DFT results

compound	system	method	remark	CQ(⁷⁵As) [MHz]	Voronoi atomic spin population ρ [electrons]
GaAs	tin substituting for gallium adjacent to the hydrogen interstitial, charge +1, spin 1/2, about C3v symmetry, nucleus: As with 3 Ga at 2.47 Å and 1 Sn at 2.60 Å, 2.6 Å from the atom with the most spin, mean of 3 alike	DD-PBE0 on HSE06 geometries	this charge is never the stable one	59.2	0.072